Simulation summary

compound & space group & system & functional & electronic density of states near the Fermi level (within about 0.2 eV) [states/eV per atom] & DOS spin polarization near EF [%] & largest atomic spin magnetic moment [Bohr magnetons] \\
\hline
hexagonal Mg6MnAs2 & P-62m, No. 189 & +0.75% uniaxial strain along [0001] & HSE & 0.216 & -78.21 & 4.256 \\